Simulation summary

compound, space group, case, functional, result
ordered TiTa0.5Nb0.5O4, "Pnc2, no. 30", -, LDA, largest atomic spin magnetic moment 0.005 Bohr magnetons
Mn6SiSnC2, P4/mmm, on the lattice of Mn6GaSnC2, rSCAN, mean density of states in a window of roughly ±0.2 eV centred on E_F 0.719 states/eV per atom; degree of spin polarisation around E_F -35.27 %; largest atomic spin magnetic moment 2.719 Bohr magnetons